| Crystal | Space group | System | Functional | ω at 50% κ_ph accumulation [cm^-1] | ω at 90% κ_ph accumulation [cm^-1] |
|---|---|---|---|---|---|
| CrSiAsO | Pmc2₁ | for T = 600 K | r2SCAN meta-GGA | 59 | 186 |